DFT results

Q: What does MACE-MPA-0 (machine-learned potential) give for La2Co2PbSi (P4mm, #99) (remark: without LO-TO splitting)?
A: The highest zone-center phonon frequency is 278 cm-1.

Task: estimate the PBEsol result for ordered ZrTa0.5Nb0.5Ge (Immm, #71).
Answer: formation energy -0.74 eV/atom

Q: What does PET-OMat-S (machine-learned potential) give for HfMoSn (I4mm, #107)?
A: The bulk modulus is 143 GPa.

Task: estimate the LDA+SOC result for Pd3Cu (Pm-3m) (remark: doubtful).
Answer: mean Fermi velocity 3.110 10⁵ m/s

Task: estimate the MACE-MPA-0 (machine-learned potential) result for Sc4As3Se (Cmmm).
Answer: lowest optical phonon at the zone centre (negative if imaginary) 92.10 cm⁻¹

Q: What does r2SCAN give for Ti5Al2 (C2/m, #12) (at 6 gigapascals)?
A: The longest distance from Al to its first shell of neighbours is 2.921 Å and the change in volume is -4.564 %.

Task: estimate the PBEsol result for Cs3O4F (I4/mmm, #139) (cell parameters taken from Rb3O4F).
Answer: density of states within about 0.2 eV of the Fermi level 1.057 states/eV per atom

Q: What does PBE0 give for CsRbLi2Mg2O4 (Cm) (remark: doubtful: it includes the strain energy of another functional's geometry)?
A: The energy of mixing from CsLiMgO2 and RbLiMgO2 in the C2/m structure is 3.829 meV/atom.

Q: What does LAK give for Mg8In (I4/mmm, #139)?
A: The density of states within about 0.2 eV of the Fermi level is 0.363 states/eV per atom.

Q: What does PBEsol give for ScTiCu4GeAl (P4/mmm)?
A: The lowest optical phonon at the zone centre (negative if imaginary) is 57.75 cm⁻¹.

Task: estimate the PBEsol result for ordered Hg0.5Zn0.5S (Pmn2_1, #31).
Answer: mean electron effective mass 0.07 m_e

Q: What does PBEsol give for SrZnO2 (R-3m, #166) (remark: without LO-TO splitting)?
A: The highest zone-center phonon frequency is 759 cm-1.

Q: What does r2SCAN give for Ba2HgP2 (I4/mmm)?
A: The hole mass (harmonic mean over directions) is 0.446 m_e.

Q: What does HISS give for GaSb3Se4Te2 (R3m, #160) (+1.6% biaxial strain parallel to (0001), zero out-of-plane strain)?
A: The calculated smallest direct gap is 0.787 eV.

Q: What does r2SCAN give for FrCsAgGaF6 (F-43m)?
A: The formation energy is -2.68 eV/atom.

Q: What does HSE06 give for TiN (+2% biaxial strain parallel to (111), zero out-of-plane strain)?
A: The lowest optical phonon at the zone centre (negative if imaginary) is 501.9 cm⁻¹.

Task: estimate the LDA result for SnPb3Ge4 (P3m1, #156).
Answer: formation energy 0.23 eV/atom

Task: estimate the vdW-DF2 result for CoNiCuIn (Pmmm, #47).
Answer: volume 14.8 Å³/atom

Task: estimate the HSE06 result for Nb4Mo3Ir (Pmmm, #47).
Answer: density of states within about 0.2 eV of the Fermi level 0.484 states/eV per atom, shear modulus (Hill average) 94.12 GPa, Young's modulus (Hill average) 250.6 GPa, Poisson's ratio (Hill average) 0.332, longitudinal speed of sound in a polycrystal 5.870 km/s and transverse speed of sound in a polycrystal 2.947 km/s

Q: What does r2SCAN give for In2Ga5As7 (R3m, #160)?
A: The density is 5.368 g/cm³, the mean distance to the nearest neighbour is 2.482 Å, the lattice constant a is 4.095 Å, the lattice constant c is 70.47 Å and the mean distance from the As site to its 4 nearest neighbours is 2.512 Å.

Task: estimate the PBEsol result for ordered Mg2Sn0.5Si0.5O4 (P3m1, #156) (remark: without LO-TO splitting).
Answer: highest zone-center phonon frequency 886 cm-1

Q: What does PBEsol give for Sc4AsSb2Bi (P2/m, #10) (biaxial ε_∥ = -2.4%, (001) plane)?
A: The volume is 23.1 Å³/atom.

Q: What does PBEsol give for Pd3PtSn4 (Pm, #6)?
A: The density of states within about 0.2 eV of the Fermi level is 0.245 states/eV per atom.

Task: estimate the HISS result for NiTaP2 (P6_3/mmc, #194).
Answer: volume 13.6 Å³/atom